DFT results

Q: What does GGA-PBEsol give for tetragonal CuAu$_2$SbSe$_4$ [I$\bar{4}$]?
A: The formation energy is 0.0 eV per atom.

Task: estimate the r2SCAN+SOC result for Ta2Nb4C3 [P3m1].
Answer: computed band gap 0.0 eV

Q: What does PET-OMAD-S (machine-learned potential) give for TlAlPAs [R3m]?
A: The shear modulus (Hill average) is 29.42 GPa, the Young's modulus (Hill average) is 75.97 GPa, the elastic constant C11 is 107.2 GPa, the elastic constant C12 is 41.34 GPa, the elastic constant C13 is 32.77 GPa and the elastic constant C33 is 117.3 GPa.

Q: What does HSE06 hybrid DFT give for tetragonal Li$_2$CaOSe [P4/mmm]?
A: The volume is 15 Å³ per atom.

Task: estimate the HSE06 hybrid DFT result for orthorhombic Ag$_2$GeTe$_3$ [Cmc2$_1$].
Answer: electron effective mass 0.09 electron masses

Task: estimate the MACE-MPA-0 (machine-learned potential) result for monoclinic Ag$_2$HgGeTe$_2$S$_2$ [C2].
Answer: shear modulus (Hill average) 10.98 GPa, Young's modulus (Hill average) 29.96 GPa, highest zone-centre vibration of the computed cell 300.0 cm⁻¹, energy of mixing from Ag2HgGeS4 and Ag2HgGeTe4 in the I-42m structure 5.097 meV/atom, Poisson's ratio (Hill average) 0.365 and longitudinal speed of sound in a polycrystal 2.949 km/s

Task: estimate the HSE06 hybrid DFT result for rhombohedral CuPtF$_6$ [R$\bar{3}$] (under uniaxial strain of -2% in the [0001] direction).
Answer: magnetic moment 0.1 μB per atom

Task: estimate the sX-LDA result for monoclinic Ga$_3$Al$_2$Bi$_3$Sb$_2$ [C2].
Answer: computed band gap 0.0 eV

Q: What does HSE06 hybrid DFT give for rock-salt ScSe [Fm$\bar{3}$m] (+1% biaxial strain parallel to (001))?
A: The density of states within about 0.2 eV of the Fermi level is 0.492 states/eV per atom, the mean Fermi velocity is 8.190 10⁵ m/s, the energy relative to the unstrained cell is 2.990 meV/atom and the mean in-plane stress, positive in tension is 2.226 GPa.

Task: estimate the TM result for tetragonal Cs$_2$NbOCl$_5$ [I4mm].
Answer: formation energy -2.0 eV per atom

Task: estimate the r2SCAN meta-GGA result for In2AlN2As [P3m1] (on the lattice of In2AlN2P).
Answer: mean distance to the nearest neighbour 2.095 Å and mean distance from the As site to its 4 nearest neighbours 2.452 Å

Q: What does GGA-PBEsol give for tetragonal PoGa$_2$Se$_4$ [I4/m]?
A: The lowest optical phonon at the zone centre (negative if imaginary) is 77.45 cm⁻¹, the mean electronic relative permittivity is 10.44, the long-wavelength refractive index (mean over directions) is 3.231 and the birefringence (extraordinary less ordinary index) is -0.443.

Task: estimate the GGA-PBEsol result for Li2GaBSe4 [I-4] (on the lattice of Li2GaBS4) (remark: without LO-TO splitting).
Answer: highest zone-center phonon 657 cm⁻¹

Q: What does LAK give for tetragonal LiAgGa$_2$S$_4$ [I$\bar{4}$2m]?
A: The volume is 21 Å³ per atom.

Task: estimate the r2SCAN meta-GGA result for orthorhombic TiB [Cmcm].
Answer: transverse speed of sound in a polycrystal 6.613 km/s and elastic Debye temperature 983.3 K
Experiment gives TiB (Pnma) a Debye temperature of 662 K (calorimetric, traces of TiB2, low-temperature specific heat).

Q: What does HSE06 hybrid DFT give for orthorhombic TiRh$_5$ [Cmmm] (under uniaxial strain of -1% in the [001] direction) (remark: without LO-TO splitting)?
A: The highest zone-center phonon is 271 cm⁻¹.